Calculations on BaCd2Sb2 (space group Pnma) with G0W0@r²SCAN (with r²SCAN's spin-orbit coupling added) yield a calculated Eg^dir (G0W0+SOC) of 0.75 eV and a calculated G0W0+SOC direct–fundamental gap difference of 0.19 eV.
With r²SCAN+U, we obtain for LaVO4 (space group P21/c) (temperature: 300) a lattice thermal conductivity along the most conductive direction at 300 K (BTE, r2SCAN+U) of 2.55 W/(m K), a directionally averaged isotopically pure lattice thermal conductivity κ_lat at 300 K from the Boltzmann transport equation with r²SCAN+U of 2.21 W/(m K), a four-phonon contribution to the total scattering rate of heat-carrying phonons at 300 K (BTE, r2SCAN+U) of 8.3 %, a thermal-conductivity-weighted median phonon mean free path Λ50 at 300 K (Boltzmann transport, r2SCAN with Hubbard U) of 10.8 nm, a BTE-calculated LTC along the a axis at 300 K using r2SCAN+U of 1.94 W/(m K) and a r2SCAN+U phonon thermal conductivity in the b direction at 300 K from the Boltzmann transport equation of 2.13 W/(m K).
With r2SCAN meta-GGA, we obtain for cubic ordered LiMg0.5Hg0.5 (space group Fm-3m, #225) a volume of 17.6 Å³ per atom.
Calculations on monoclinic Cr1 O6 Sm2 (space group C2/c, #15) (temperature: 600) with Boltzmann equation in PET-OMat, on a structure that the potential relaxed and DFT didn't yield a mean relative phonon linewidth at 600 K (BTE, machine-learning potential) of 8.91 %.
With r2SCAN meta-GGA, we obtain for trigonal Ba3 K2 O15 Ta2 W2 (space group P-3m1, #164) a volume of 13.6 Å³ per atom.
With Boltzmann equation in PET-MAD, on a structure that the potential relaxed and DFT didn't, we obtain for tetragonal Ge1 O6 Sn2 (space group P4_2/mnm, #136) (temperature: 300) an isotropic average of the lattice thermal conductivity κl at 300 K from MLP-based BTE calculations of 28.14 W/(m K), a lattice contribution to the thermal conductivity at 300 K, maximum over all directions (Boltzmann transport, machine-learnt potential) of 29.97 W/(m K), a lattice contribution to the thermal conductivity at 300 K, minimized over direction (Boltzmann equation, ML interatomic potential) of 27.22 W/(m K), a κL,max/κL,min at 300 K (MLIP, BTE) of 1.10, a mean phonon thermal conductivity κph at 300 K for isotopically pure material (Boltzmann transport, machine-learned force field) of 29.54 W/(m K) and a mean relative phonon linewidth at 300 K (BTE, machine-learning potential) of 0.92 %.
With r2SCAN meta-GGA, we obtain for trigonal Cs1 Ho2 Te3 (space group P-3m1, #164) a degree of current spin polarization (negative when minority-spin dominated) of 0.00 %, a smallest unscreened plasma frequency for any polarisation direction of 0.68 eV, a largest principal plasma frequency of 3.37 eV, a ρλ figure of merit of 39.8 10⁻¹⁶ Ω m², a (ρλ)_min (best transport axis) of 27.1 10⁻¹⁶ Ω m² and a resistivity scaling figure of merit ρ0 × λ (worst axis) of 648.9 10⁻¹⁶ Ω m².
Calculations on monoclinic Ag2 Mg1 Se4 Sn1 (space group Pc, #7) (temperature: 300, bands: hse06, carriers: holes, doping: 19) with derived from AMSET without the carriers' screening of phonons (r²SCAN's bands fitted to HSE06's, with spin-orbit coupling), and from the phonons' Boltzmann equation (r²SCAN) yield a peak p-type ZT at 300 K with the calculated lattice thermal conductivity of 0.22.
With r²SCAN, for the best-conducting or the mean polarisation, we obtain for rhombohedral Ca9 Pd1 (space group R-3, #148) a lowest plasmon energy (best-conducting or mean polarization) of 4.17 eV.
Calculations on the (10-11) surface of KBiTe2 (space group R-3m) with r²SCAN+rVV10 yield a γ_surf of 0.41 J/m².
With r2SCAN meta-GGA, we obtain for KIn2O3 (space group I4/mmm) a shear modulus of 24 GPa and a Young's modulus of elasticity of 66 GPa.
Calculations on tetragonal Al1 Pt4 Zn3 (space group I4/mmm, #139) with r2SCAN meta-GGA yield a net magnetic moment μ of 0.00 μ_B/atom.
Calculations on cubic Ag1 Cu1 Dy2 (space group Fm-3m, #225) with DFT (PBEsol) yield an electron-phonon resistivity at 300 K along the direction of highest conductivity of 18.71 uOhm cm, a maximum-to-minimum directional resistivity ratio of 1.00, a Ziman resistivity ρe-ph at T = 77 K of 4.09 uOhm cm, a phonon-limited TCR at 300 K of 0.341 % per K, an electron momentum relaxation time at 300 K (Drude model) of 10.0 fs and an unscreened plasma energy ħω_p calculated with the PBEsol functional of 5.10 eV.
With r²SCAN+rVV10, we obtain for Al2W3(PO4)2S6 (space group P321) a net magnetic moment μ of 0.00 μ_B/atom.
With Meep, on r²SCAN+rVV10 with the gap of HSE06, we obtain for rhombohedral Ge1 Sb2 Se4 (space group R3m, #160) a wire-grid PER at 193 nm of 12.5 dB and a transmittance of the wire-grid polariser at a wavelength of 193 nm of 25 %.
With r2SCAN meta-GGA, we obtain for tetragonal Na4 O5 Te1 (space group I4, #79) a formation energy from the elements of -1.66 eV per atom.
Calculations on Na3TaO4 (space group C2/c) (gap: G0W0) with derived from the Bethe-Salpeter equation (on r²SCAN's bands, from G0W0's gap), with any spin-orbit correction yield an optical gap (first bright exciton, SOC-corrected) of 5.76 eV.
Calculations on orthorhombic B1 Ge2 Ir1 Os2 Sc3 (010) (space group Amm2, #38) with r2SCAN meta-GGA yield an E_vac − EF of 4.14 eV.
With r2SCAN meta-GGA, we obtain for tetragonal Ag1 Hg1 Sb1 Sn1 Sr4 (101) (space group P4/mmm, #123) an ionization potential of 2.67 eV.
Calculations on orthorhombic ordered Cs2Hg0.5Cd0.5Sn (space group Pmma, #51) with HSE06 hybrid DFT yield a calculated electronic band gap of 0.62 eV.
With r²SCAN+rVV10, we obtain for rhombohedral Ga2 Li1 Sb1 Sn1 (space group R3m, #160) a bulk modulus B0 of 50 GPa.
Calculations on trigonal Na2 O3 S1 (space group P-3, #147) (element: S, hole: whole) with r²SCAN, with a whole hole yield a S K-edge energy at the first inflection point (full core hole) of 2477.2 eV, a position of the first S K-edge XANES peak (full core hole) of 2477.7 eV, an absorption cross-section at the first S K-edge peak with a full core hole of 0.770 Mb and a photon energy of the most intense S 1s NEXAFS resonance with a full core hole of 2477.7 eV.
With r²SCAN+rVV10, we obtain for ZnGa2ON2 (space group P3m1) a shear modulus of 80 GPa and a Young's modulus of elasticity of 210 GPa.
Calculations on monoclinic Mg1 O1 Sc4 (space group C2/c, #15) with r2SCAN meta-GGA yield a formation energy from the elements of -1.04 eV per atom.